Within rev-vdW-DF2, Ba₂Ag₄Ga₃Al (space group #21) is found to have a density of states within about 0.4 eV of the Fermi level of 0.593 states/eV per atom.
Within r²SCAN, MgYO₄ (space group #8) (remark: doubtful: the average over energy may be far from the value at the Fermi level itself, and can even change the other way) is found to have a density of states within about 0.4 eV of the Fermi level of 0.669 states/eV per atom.
Within r²SCAN+SOC, a Ti_Zr center in HfZrSbAs (space group #186) (1 of 8 replaced) is found to have a density of states within about 0.4 eV of the Fermi level of 0.311 states/eV per atom.
Ba₂MgAu₆Si (space group #166) was studied in r²SCAN, where its density of states within about 0.4 eV of the Fermi level equals 0.381 states/eV per atom.
A Cd_Pd center in Pd₃AuSn₂Sb₆ (space group #148) (1 of 6 replaced) was studied in MN15-L, where its density of states within about 0.4 eV of the Fermi level equals 0.449 states/eV per atom.
Within WC, Ta₂Ir₂Au (space group #127) is found to have a density of states within about 0.4 eV of the Fermi level of 0.606 states/eV per atom.
Within PBEsol, Zr₆RuSi₂ (space group #189) is found to have a density of states within about 0.4 eV of the Fermi level of 0.964 states/eV per atom, a shear modulus (Hill average) of 50.83 GPa, a Young's modulus (Hill average) of 135.3 GPa, an elastic constant C11 of 208.9 GPa, an elastic constant C12 of 78.59 GPa and an elastic constant C13 of 119.0 GPa.
A N_O center in La₄O (space group #166) (1 of 7 replaced) was studied in r²SCAN, where its density of states within about 0.4 eV of the Fermi level equals 1.073 states/eV per atom.
Within r²SCAN, CaMg₂Zn₉ (space group #12) is found to have a density of states within about 0.4 eV of the Fermi level of 0.263 states/eV per atom.
Within HSE06, a neutral vanadium antisite on the Zr site in HfZrV₄ (space group #216) (24-atom supercell) is found to have a density of states within about 0.4 eV of the Fermi level of 1.515 states/eV per atom.
Within r²SCAN+rVV10, a neutral Co vacancy in HfCo2P2 (space group P-3m1) (30-atom cell) is found to have a density of states within about 0.4 eV of the Fermi level of 0.664 states/eV per atom.
TaSn₂S₄Se₂ (space group #164) was studied in HSE06+D3(BJ), where its density of states within about 0.4 eV of the Fermi level equals 0.188 states/eV per atom.